{"formula": "Sc3Ag2RhGe3", "sg": "#38", "xc": "optB86b-vdW", "remark": "doubtful: it includes the strain energy of another functional's geometry", "excess enthalpy over a mechanical mixture of P-62m ScRhGe and P-62m ScAgGe [meV per atom]": 25.46}
{"formula": "Sc3AgRh2Ge3", "sg": "Amm2", "xc": "r²SCAN+SOC", "remark": "doubtful: the cell and its end members may not have kept one structure", "excess enthalpy over a mechanical mixture of P-62m ScRhGe and P-62m ScAgGe [meV per atom]": 30.53}